- Rb3GaF6 [P-1], Co dopant on a Ga site, substitution level 1/4: DD-r2SCANH calculated highest occupied to lowest unoccupied eigenvalue gap 9.593 eV, M_tot per cell 4 μB, maximum local spin moment 3.502 μB
- sulphotsumoite (Bi3Te2S), Se dopant on a Te site (3-fold site), substitution level 1/16: optPBE-vdW calculated highest occupied to lowest unoccupied eigenvalue gap 0.000 eV
- HP-clinoenstatite MgSiO3, Pb dopant on a Si site, dopant: Pb, 12.5%: r²SCAN calculated highest occupied to lowest unoccupied eigenvalue gap 2.841 eV
- Si2CN4 [Aea2], Rh dopant on a Si site, dopant: Rh, 12.5%: B3PW91 calculated highest occupied to lowest unoccupied eigenvalue gap 1.685 eV, M_tot per cell 1 μB, maximum local spin moment 0.445 μB
- Pb2Sn4S3Se3 [P2/m], In dopant on a Sn site (site 1 of 2), substitution level 1/8: LDA calculated highest occupied to lowest unoccupied eigenvalue gap 0.000 eV
- BaCa3Se4 [P63/mmc], neutral Se vacancy (next to 3 Ba and 3 Ca), 48-atom cell: HSE06 calculated highest occupied to lowest unoccupied eigenvalue gap 0.568 eV
- ordered In0.25Ga0.75S [R3m], Sn dopant on a Ga site (site 1 of 3), substitution level 1/12: HSE06+D3(BJ) calculated highest occupied to lowest unoccupied eigenvalue gap 0.000 eV
- Al4CO4 [Cmc2_1], Pt dopant on an Al site (site 1 of 3), substitution level 1/24: evGW@r2SCAN calculated highest occupied to lowest unoccupied eigenvalue gap 3.131 eV